TiPt0.75Ir2.25 (Pm-3m), chemically disordered alloy | r2SCAN | mean nearest neighbour distances (Ti–Pt): 2.75 Å | mean nearest neighbour distances (Ti–Ir): 2.73 Å | mean nearest neighbour distances (Pt–Pt): 2.75 Å | mean nearest neighbour distances (Pt–Ir): 2.74 Å | mean nearest neighbour distances (Ir–Ir): 2.73 Å